r2SCAN+rVV10 run on H2O adsorbed on aminated monoclinic HfO2(001), with 3.8 bridging NH2 and 3.8 bridging OH per nm², coverage 0.95 per nm², intact (remark: not checked against measurements; the surface is metastable, as it has a lower form; at best metastable, as a reacted form is lower in r2SCAN+rVV10) finished: adsorption energy (negative if bound) = -0.89 eV
rev-vdW-DF2 run on RuF3 on Al-terminated RuAl(100) with 5.6 preadsorbed CH3 per nm², slab area 1.07 × 10⁻¹⁴ cm² per cell (remark: this method missed its lab check on clean surfaces; the layer rearranges into a higher form than its reference, and a lower one may exist) finished: adsorption energy (negative if bound) = -6.97 eV
rev-vdW-DF2 run on CF3COOH adsorbed on TiN(111), with a full layer of O in the places of the next N, coverage 1.08 per nm², intact (remark: not checked against measurements; an idealized termination; at best metastable, as a reacted form is lower in r2SCAN+rVV10) finished: adsorption energy (negative if bound) = -0.34 eV
RPBE-D3//r2SCAN+rVV10 run on OH adsorbed on hydroxylated rutile SnO2(110), with 4.7 terminal OH and 4.7 bridging OH per nm², coverage 0.78 × 10¹⁴ cm⁻², molecular state (remark: not checked against measurements; depends on the slab's thickness; at best metastable, as a reacted form is lower in r2SCAN+rVV10) finished: adsorption energy (negative if bound) = -0.52 eV
HSE06-D3//r2SCAN+rVV10 run on PhSH adsorbed on Si(100)-(2×1), with one H on each dimer atom, coverage 0.85 × 10¹⁴ cm⁻², molecular state (remark: not checked against measurements) finished: adsorption energy (negative if bound) = -0.54 eV
optB88-vdW//rev-vdW-DF2 run on NH3* on Br-precovered Mo(110), 3.6 Br nm⁻², slab area 1.12 × 10⁻¹⁴ cm² per cell (remark: the same calculation in rev-vdW-DF2 missed its lab check on clean surfaces) finished: adsorption energy (negative if bound) = -1.11 eV, change in adsorption energy from the clean surface (positive if weaker) = 0.01 eV
rev-vdW-DF2 run on CH3 adsorbate on a Si/Ti-terminated (131) slab of C54-type TiSi2 (bulk axes a < b < c) (remark: this method missed its lab check) finished: adsorption energy (negative if bound) = -2.33 eV, formation energy (against CH4(g) and H2(g)) = 0.13 eV
rev-vdW-DF2 run on CO2 on Si-terminated tetragonal WSi2(112) (remark: this method missed its lab check) finished: adsorption energy (negative if bound) = -0.99 eV, formation energy (against H2O(g), CH4(g) and H2(g)) = 0.99 eV
rev-vdW-DF2//r2SCAN+rVV10 run on acetic acid adsorbed on bare anatase TiO2(101), coverage 0.86 × 10¹⁴ cm⁻², molecular state finished: adsorption energy (negative if bound) = -1.18 eV
ωB97M-V//r2SCAN+rVV10 run on Mo(NMe2)4 adsorbed on amorphous SiO2 with 4.1 OH per nm², coverage 0.69 × 10¹⁴ cm⁻², molecular state (remark: the same calculation in r2SCAN+rVV10 missed its lab check; one small patch, and a learned potential made the glass; the surface is metastable, as it has a lower form; at best metastable, as a reacted form is lower in r2SCAN+rVV10) finished: adsorption energy (negative if bound) = -1.30 eV
HSE06-D3//r2SCAN+rVV10 run on H2O adsorbed on bare monoclinic WO3(001), coverage 0.92 per nm², intact finished: adsorption energy (negative if bound) = -1.00 eV
HSE06-D3//r2SCAN+rVV10 run on InMe3 adsorbed on fluorinated bixbyite Y2O3(111), with 3.1 bridging F per nm², coverage 0.52 × 10¹⁴ cm⁻², molecular state (remark: not checked against measurements) finished: adsorption energy (negative if bound) = -1.90 eV
optB88-vdW//rev-vdW-DF2 run on SiHCl3 adsorbed on Si-terminated TiSi(210) (axes b < c < a) (remark: the same calculation in rev-vdW-DF2 missed its lab check; some starts fell apart, so it may be short-lived) finished: adsorption energy (negative if bound) = -1.40 eV, formation energy (against HCl(g), SiH4(g) and H2(g)) = -3.90 eV
ωB97M-V//r2SCAN+rVV10 run on PCl3 precursor or reactant on an unpassivated α-Al2O3(0001) surface, coverage 0.73 × 10¹⁴ cm⁻², molecular state (remark: not checked against measurements; at best metastable, as a reacted form is lower in r2SCAN+rVV10) finished: adsorption energy (negative if bound) = -0.76 eV
rev-vdW-DF2//r2SCAN+rVV10 run on CF4/m-ZrO2(-111) (clean surface), coverage 0.75 × 10¹⁴ cm⁻², molecular state (remark: not checked against measurements) finished: adsorption energy (negative if bound) = -0.26 eV
HSE06-D3//r2SCAN+rVV10 run on NH2 adsorbed on bare Ge(100), with buckled dimers (p(2×2)), coverage 0.78 per nm², intact (remark: the same calculation in r2SCAN+rVV10 missed its lab check) finished: adsorption energy (negative if bound) = -2.75 eV
RPBE run on PH3 adsorbed on bare CoSi2(111), ending in a Si-Co-Si trilayer, coverage 0.91 per nm², intact (remark: not checked against measurements) finished: adsorption energy (negative if bound) = -0.96 eV
r2SCAN+rVV10 run on SiH2(NEt2)2 adsorbed on 4H-SiC(0001), with one OH on each top Si atom, coverage 0.56 per nm², intact (remark: not checked against measurements; an idealized termination) finished: adsorption energy (negative if bound) = -0.66 eV
RPBE//rev-vdW-DF2 run on Ni(PF3)4* on Al/Ni-terminated NiAl(110) (remark: the same calculation in rev-vdW-DF2 missed its lab check) finished: adsorption energy (negative if bound) = 0.18 eV, formation energy (against Ni(s), HF(g), PH3(g) and H2(g)) = -5.33 eV
r2SCAN+rVV10 run on Hf(OiPr)4 adsorbed on β-Si3N4(0001) with 6.0 F and 6.0 NH per nm², coverage 0.67 per nm², intact (remark: not checked against measurements; counts from the monomer, though the vapour can be largely dimers) finished: adsorption energy (negative if bound) = -1.21 eV
optB88-vdW//rev-vdW-DF2 run on SiH3CH3 adsorbed on Si-terminated PtSi(011) (axes b < a < c) (remark: the same calculation in rev-vdW-DF2 missed its lab check) finished: adsorption energy (negative if bound) = -0.38 eV, formation energy (against CH4(g), SiH4(g) and H2(g)) = -0.14 eV
RPBE run on atomic N adsorbed on bare Ru(0001), coverage 0.99 per nm² (remark: the same calculation in r2SCAN+rVV10 missed its lab check) finished: adsorption energy (negative if bound) = -5.89 eV, adsorption energy (against half a free N2 molecule) = -0.83 eV
RPBE//rev-vdW-DF2 run on surface-bound Al(N(CH3)2)2F on Al3Ti(110) with aluminum termination (remark: the same calculation in rev-vdW-DF2 missed its lab check) finished: adsorption energy (negative if bound) = -1.42 eV, formation energy (against Al(s), CH4(g), NH3(g), HF(g) and H2(g)) = 1.56 eV
RPBE//rev-vdW-DF2 run on C2H2/Pt(111) adsorption system (remark: the same calculation in rev-vdW-DF2 missed its lab check) finished: adsorption energy (negative if bound) = -1.91 eV, formation energy (against CH4(g) and H2(g)) = 2.63 eV
r2SCAN+rVV10//rev-vdW-DF2 run on CH2CHCHCO adsorbed on Rh(211) (remark: the same calculation in rev-vdW-DF2 missed its lab check; the slab's lower magnetic state isn't used) finished: adsorption energy (negative if bound) = -3.66 eV, formation energy (against CH4(g), H2O(g) and H2(g)) = 3.52 eV
RPA@PBEsol//r2SCAN+rVV10 run on SiCl4 on 1L h-BN, free-standing, coverage 0.74 × 10¹⁴ cm⁻², molecular state (remark: not checked against measurements) finished: adsorption energy (negative if bound) = -0.29 eV
RPBE-D3//r2SCAN+rVV10 run on SiCl2 on freestanding 1L-MoS2, coverage 0.72 × 10¹⁴ cm⁻², molecular state (remark: not checked against measurements) finished: adsorption energy (negative if bound) = -0.57 eV
RPBE//rev-vdW-DF2 run on SiF3I on the Si-terminated (110) surface of Mo3Si (remark: the same calculation in rev-vdW-DF2 missed its lab check) finished: adsorption energy (negative if bound) = 0.18 eV, formation energy (against HF(g), SiH4(g), HI(g) and H2(g)) = -3.80 eV
optB88-vdW//rev-vdW-DF2 run on AlH3(N(CH3)3) adsorbed on W(110) (remark: the same calculation in rev-vdW-DF2 missed its lab check) finished: adsorption energy (negative if bound) = -3.68 eV, formation energy (against Al(s), CH4(g), NH3(g) and H2(g)) = -1.30 eV
ωB97M-V//r2SCAN+rVV10 run on W(CO)6 adsorbed on Si0.5Ge0.5(100)-(2×1), with one H on each dimer atom, coverage 0.82 per nm², intact (remark: not checked against measurements; one random arrangement of the alloy) finished: adsorption energy (negative if bound) = -0.53 eV
optB88-vdW//rev-vdW-DF2 run on Al(CH3O)I2 on the Al-terminated (110) surface of Al3Ta (remark: the same calculation in rev-vdW-DF2 missed its lab check) finished: adsorption energy (negative if bound) = -3.08 eV, formation energy (against Al(s), CH4(g), H2O(g), HI(g) and H2(g)) = -4.79 eV
optB88-vdW//rev-vdW-DF2 run on SiHBr3 on the Si-terminated (10-12) surface of NbSi2 (remark: the same calculation in rev-vdW-DF2 missed its lab check; some starts fell apart, so it may be short-lived) finished: adsorption energy (negative if bound) = -0.56 eV, formation energy (against HBr(g), SiH4(g) and H2(g)) = -2.92 eV